Computed values

crystal	space group	case	theory	remark	result
AlN	-	H(i), charge 0, spin 1/2, about C3v symmetry, nucleus: Al with 4 N at 1.88 to 1.90 Å, 3.69 Å from the atom with the most spin, mean of 3 alike	PBEsol on HSE06 geometries	this charge is never the stable one	quadrupole coupling eQVzz/h of ²⁷Al 1.79 MHz; net spin on the atom (in its Voronoi cell) 0.004 electrons
reaction SiOCH(CH3)2* → CH3CH(CH3)O* + Si* on Si-terminated C54-TiSi2(111)	-	-	r2SCAN+rVV10//rev-vdW-DF2	not checked against measurements; the surface itself rearranges	reaction energy (each species adsorbed separately) -0.08 eV
O⁻ production by DEA to gas-phase PtOF with PtF as the neutral fragment	-	-	CCSD(T)//ωB97X-D3(BJ)	not checked against measurements; a ground state's spin is unsure	thermochemical threshold energy at 0 K 2.96 eV
zero-bias (short-circuit) wurtzite AlN(0001) capacitor with two SrO-terminated SrVO3(001) contacts	-	8 cation planes thick, cubic perovskite SrVO3 strained to fit the film, single domain, at the interface that the polarization points away from	r2SCAN+rVV10	not checked against measurements; an electrode reconstructed; an interface reacted	areal density of contacts from the film's N to the electrode's Sr 20.0 per nm²; shortest length of contacts from the film's N to the electrode's Sr 2.60 Å; mean length of contacts from the film's N to the electrode's Sr 2.79 Å; areal density of contacts from the film's Al to the electrode's Sr 17.3 per nm²; shortest length of contacts from the film's Al to the electrode's Sr 2.96 Å; mean length of contacts from the film's Al to the electrode's Sr 3.30 Å
clean Mo(110)	-	reaction [C4H9S]* + HfCl4 → Cl* + [C4H9S]HfCl3* at a full inhibitor layer of butanethiol (bound by BuSH → C4H9S* + ½ H2; 5.9 per nm²), less one molecule per cell,, 1.54 nm² supercell	rev-vdW-DF2//r2SCAN+rVV10	not checked against measurements; the top may be a constrained point on the way into the layer	transition-state energy (relative to the separated reactants) 1.47 eV
MoCl5 on rutile-phase SnO2(110) bearing 4.7 singly coordinated OH and 4.7 bridging OH per nm²	-	molecular adsorbate, areal density 0.78 nm⁻²	ωB97M-V//r2SCAN+rVV10	not checked against measurements; depends on the slab's thickness	adsorption energy (negative if bound) -1.31 eV
methylated amorphous SiO2 as a model for SiOCH, with 2.8 Si–CH3 nm⁻² and 1.4 OH nm⁻²	-	H2 adsorbed on a full inhibitor layer of octylphosphonic acid (bound by OctPO3H2 + OH* → PC8H18O3* + H2O; 0.7 per nm²), 1.45 nm² supercell	r2SCAN+rVV10	one patch of a glass that a learned potential made; the slab may have a lower form	shortest distance from the molecule's H to the surface's O 2.61 Å; net Bader charge of the adsorbed molecule 0.00 e
tetragonal (P42/nmc) ZrO2 with Mg on 3.12% of the cation sites and compensating vacancies on 1.56% of the O sites	-	clamped to the polar phase's (111) plane at -1% biaxial strain, in its own lowest orientation, one quasi-random Zr31MgO63 cell	r²SCAN	not checked against measurements	mean optical permittivity 5.00
monoclinic HfO2	-	S(O), charge 0, on the O site with 3 Hf at 2.04 to 2.14 Å, atom: Hf with 6 O at 2.04 to 2.34 Å and 1 S at 2.37 Å, 2.4 Å from the defect	r2SCAN ΔSCF	such values missed their lab check, which had only other elements; the frozen core may make Hf's shifts 10 to 20% too large	core-level Hf 4f binding-energy shift (relative to the perfect crystal) -0.26 eV; initial-state part of the Hf 4f shift (relative to the perfect crystal) -0.10 eV; final-state (screening) part of the Hf 4f shift (relative to the perfect crystal) -0.16 eV
incorporated water (one molecule, as H2O or two hydroxyls) in low-density InGaZnO4 glass (ρ = 5.24 g·cm⁻³)	-	at a site beside a void where it rests at charge 0 as two hydroxyls, with O bonded to Ga at 1.89 Å, In at 2.20 Å, and O bonded to Zn at 2.11 Å, Zn at 2.12 Å, In at 2.28 Å, Fermi level at the conduction band minimum, against water vapour	HISS	a learned potential made the glass; not checked against measurements, and a related check on crystals missed; without dispersion; one site in one model; includes a lasting rearrangement of the glass	formation energy (charge 0) -1.35 eV
gaseous ReO2Me⁻	-	anion of: methyldioxorhenium	ωB97M-V//ωB97X-D3(BJ)	-	ground-state spin multiplicity 2
single gas-phase pair of neutral Rh and Cd atoms	-	lowest state found, referenced to the free atoms	scalar-relativistic ωB97M-V	not checked against measurements	interaction energy (0.8 Å apart) 589.6 eV; interaction energy (0.9 Å apart) 360.8 eV; interaction energy (1 Å apart) 230.9 eV; interaction energy (1.1 Å apart) 150.6 eV; interaction energy (1.2 Å apart) 98.66 eV; interaction energy (1.3 Å apart) 64.63 eV
the reaction Hdmpd* → dmpd* + H* on Ru(10-15)	-	Hdmpd: 2,4-dimethyl-1,3-pentadiene, dmpd: 2,4-dimethylpentadienyl	harmonic transition-state theory on RPBE//rev-vdW-DF2	-	log10 of the forward rate constant in s⁻¹ (200 °C) 9.9; log10 of the forward rate constant in s⁻¹ (300 °C) 10.4; log10 of the forward rate constant in s⁻¹ (400 °C) 10.7; log10 of the backward rate constant in s⁻¹ (300 °C, per site at unit coverages) 5.8; log10 of the reaction probability per collision from the gas (300 °C) 0.0
a free-standing (111) film of 5 cation layers cut from cubic P-43m ZrO2	-	with 2 × (O replaced by 2 F) on each face per 45 Å² cell	r2SCAN+rVV10	not checked against measurements	energy of the crystal that it was cut from relative to the bulk monoclinic (P21/c) phase 88.4 meV per cation
indium zinc oxide (amorphous, 2 In per 1 Zn)	-	O vacancy (charge +1; the missing O was bonded to 4 In; nearest metals In at 2.0 Å, In at 2.3 Å, In at 2.4 Å, In at 2.8 Å and Zn at 3.7 Å)	r²SCAN	not checked against measurements; a learned potential made the glass; the structure isn't a minimum in HSE06; it may ionize in a larger cell; this form is never the stable one in HSE06	standard deviation of the whole ESR pattern from In, Ga and H hyperfine splittings 399.2 mT; standard deviation of the whole ESR pattern from In, Ga and H hyperfine splittings (without the nucleus that adds most) 18.7 mT; participation ratio of the spin (as a share of a cell of about 170 atoms) 0.040
aqueous half-reaction [MoOCl(OH)3(H2O)]⁻ + H⁺ + e⁻ ⇌ [MoCl(OH)4(H2O)]⁻	-	-	r2SCAN-D4/SMD//B3LYP-D4 with 12 explicit outer waters	the method's mean absolute error on like measurements is 0.30 V	standard reduction potential vs SHE -0.44 V
reaction tmeda* → CH3N(CH2)CH2CH2N(CH3)CH3* + H* on Ni/Si-terminated NiSi(111)	-	tmeda: tetramethylethylenediamine	RPBE//rev-vdW-DF2	-	activation barrier from the adsorbed reactant 1.22 eV; energy of the transition state relative to the gas-phase reactant 1.30 eV
a-In–Ga–Zn–O with cation ratio In:Ga:Zn = 1:2:1	-	O atom (bonded to 1 In, 1 Ga and 2 Zn at 1.82 to 2.37 Å), quenched sample no. 3, free of defects	LAK on r2SCAN geometries	such values missed their lab check; a learned potential made the glass	quadrupole coupling C_Q of ¹⁷O 3.39 MHz
polar o-ZrO2 with 3.12% of the cations replaced by Ba and 1.56% of the O sites left vacant as compensation	-	(001) epitaxial film, +1% biaxial strain, alloy modeled by one Zr31BaO63 SQS	r²SCAN	not checked against measurements	lattice constant a 5.361 Å; lattice constant b 5.125 Å; lattice constant c 5.096 Å
Si	-	W(Si), charge state 0, 2 unpaired spins	PBEsol (partly with r2SCAN force constants) + T-matrix	not checked against measurements; leaves out scattering by the defect's spin or reorientation; from a small supercell, whose images affect the defect strongly	resonant phonon-scattering frequency 1.8 THz
antipolar orthorhombic (Pbca) HfO2 with W on 6.25% of the cation sites and charge-compensating vacancies on 3.12% of the cation sites	-	fully relaxed Hf29W2O64 supercell, one special quasi-random structure	GGA-PBEsol	not checked against measurements	shortest edge of the pseudocubic cell 4.975 Å; middle edge of the pseudocubic cell 5.038 Å; longest edge of the pseudocubic cell 5.206 Å
InMe3 adsorbed on hydroxylated wurtzite ZnO(0001), with 5.6 bridging OH per nm²	-	coverage 0.92 per nm², intact	ωB97M-V//r2SCAN+rVV10	not checked against measurements; the slab has an unscreened polarization field; at best metastable, as a reacted form is lower in r2SCAN+rVV10; a bond of the surface opens	adsorption energy (negative if bound) -1.46 eV
zinc-blende Si0.5Ge0.5	F-43m	S(Si), ordered compound, not a random alloy, M_tot(q = +1) = 1 μB, M_tot(q = 0) = 0 μB	HSE	such values missed their lab check	relaxation energy (charge +1, from the geometry of charge 0) 0.03 eV; Huang Rhys factor (charge +1, from the geometry of charge 0) 0.95; effective phonon energy (charge +1, along the +1/0 configuration coordinate) 27 meV; relaxation energy (charge 0, from the geometry of charge +1) 0.03 eV; Huang Rhys factor (charge 0, from the geometry of charge +1) 0.93; effective phonon energy (charge 0, along the +1/0 configuration coordinate) 27 meV
cubic W	Im-3m	under uniaxial tension along [221], all other stress components relaxed	r²SCAN	-	distance between the W-W neighbours that the load stretches most (at 27.5% tensile strain) 3.484 Å; distance between the W-W neighbours that the load stretches most (at 30% tensile strain) 3.557 Å
second intermediate in the aqueous cleavage of the Si-N bond of Si(NH2)2F-NHSiH3 (a cluster model of silicon nitride) by water (helped by NH4⁺)	-	3 further explicit waters, etchant at 1 mol/L, associative path; at this point: adduct	ωB97M-V/SMD//B3LYP-D4	-	Si-N Wiberg bond order (bond to the leaving group) 0.79; intrinsic atomic orbital charge on the central Si 1.81 e; intrinsic atomic orbital charge on the leaving N -1.18 e; Si-O Wiberg bond order (new bond) 0.42
hexagonal Ni5P2	P6_3cm	-	r2SCAN+rVV10//rev-vdW-DF2	not checked against measurements; has imaginary modes	harmonic enthalpy of formation at 298 K (from solid Ni and black phosphorus) -0.470 eV/atom
gaseous Sn(OMe)4	-	name: tetramethoxotin	B2GP-PLYP-D3(BJ)//ωB97X-D3(BJ)	not checked against measurements	vertical ionization energy 10.29 eV; adiabatic ionization energy 9.33 eV; adiabatic electron affinity 1.09 eV; anion vertical detachment energy 2.48 eV
TiN(001)/monoclinic ZrO2(010)/TiN(001) capacitor with excess oxygen (5.5 atoms/nm²)	-	mean line of the regular N atoms inside the electrode in a stack	LAK ΔSCF on r2SCAN geometries	one small model of the interface	core-level N 1s binding energy (from the Fermi level, calibrated to one measured line) 397.12 eV
a-In–Ga–Zn–O with cation ratio In:Ga:Zn = 3:1:2	-	H atom (neighbours Zn at 1.74 Å (which has 4 O), In at 1.87 Å (5 O), In at 2.37 Å (5 O); nearest O at 2.60 and 2.63 Å) at an O vacancy holding one H (charge 0; as H on metal; the missing O was bonded to 2 In, 1 Ga and 1 Zn; nearest metals Zn at 1.9 Å, Ga at 2.0 Å, In at 2.1 Å, In at 2.2 Å and Ga at 3.7 Å)	LAK on r2SCAN geometries	not checked against measurements; a learned potential made the glass; it may ionize in a larger cell; this form is never the stable one in HSE06	isotropic ¹H hyperfine coupling 56.1 MHz; principal ¹H hyperfine value (smallest in size) 49.7 MHz; principal ¹H hyperfine value (middle in size) 51.5 MHz; principal ¹H hyperfine value (largest in size) 67.0 MHz
a-In–Ga–Zn–O with cation ratio In:Ga:Zn = 1:3:2	-	O atom (neighbours Ga at 1.95 Å (which has 5 O), Zn at 1.96 Å (4 O), Zn at 2.00 Å (4 O), In at 2.20 Å (5 O)), quenched sample no. 3, free of defects, convolved with a 1 eV broadening function, energies calibrated on the observed peak of ZnO	LAK with a full core hole on r2SCAN geometries	such values missed their lab check; a learned potential made the glass	onset of the O K-edge absorption (where the cross-section reaches 0.25 Mb) 532.27 eV; centroid of the O K-edge absorption (over 528 to 548 eV) 538.70 eV; peak energy of the O K-edge absorption (1st of 3 peaks) 534.3 eV; peak energy of the O K-edge absorption (2nd of 3 peaks) 537.6 eV; peak energy of the O K-edge absorption (3rd of 3 peaks) 540.6 eV
Cl on O's site in amorphous In-Zn oxide (In:Zn = 1:5)	-	at an O site originally bonded to Zn at 1.96 Å, Zn at 1.98 Å, Zn at 2.00 Å, In at 2.23 Å, Fermi level at the conduction band minimum, against ½Cl2 and ½O2	HSE	a learned potential made the glass; not checked against measurements; one site in one model; includes a lasting rearrangement of the glass	formation energy (charge -1) 4.64 eV
tetragonal ZrCuSiP	P4/nmm	at the r2SCAN equilibrium geometry	HSE	-	mean Fermi velocity 8.08 ×10⁵ m/s